beta-domeykite (tricopper arsenide) (P6₃cm, hexagonal) by r2SCAN meta-GGA => shear modulus 22 GPa, Young modulus 63 GPa
Se₄SnTe₈Zn₁₁ (P1, triclinic) by r2SCAN meta-GGA => ε∞ (r2SCAN) 8.16
BCNa (Cmce, orthorhombic) by r2SCAN meta-GGA => enthalpy of formation -0.06 eV atom⁻¹
C₄La₃Rh (Immm, orthorhombic) by r²SCAN+rVV10 => shear modulus 47 GPa, Young modulus 126 GPa
Co₁₁Ga (P-3m1, trigonal), compare: mixture by RPBE against the same mixture relaxed again => RPBE energy relative to the mixture of competing phases 23 meV per atom
Al₃Nb₂Os (P6₃/mmc, hexagonal) by r2SCAN meta-GGA => volume 15.5 Å^3/atom
CsTaTeO6 (P4122) by DFT (PBEsol) => net spin moment 0.00 μ_B/atom
Cr₈KP₈Sr₅ (Amm2, orthorhombic) by HSE06 hybrid DFT => calculated electronic band gap 0.00 eV
CaGaSe₄Y (Pnma, orthorhombic) by r²SCAN+rVV10 => net spin moment 0.00 μ_B/atom
N₈Ta₃Ti₂W₂ (P6₃/mmc, hexagonal) by r2SCAN meta-GGA => volume 10.7 Å^3/atom
Y2AgSiAs (R3m) by r2SCAN meta-GGA => ρ_calc 5.72 g/cc, formation energy with respect to competing phases 86 meV per atom, cohesive energy Ec 4.76 eV atom⁻¹, density of states at the Fermi energy 0.39 per eV per atom
GeSTe (P2₁/c, monoclinic) by r²SCAN+rVV10 => net spin moment 0.00 μ_B/atom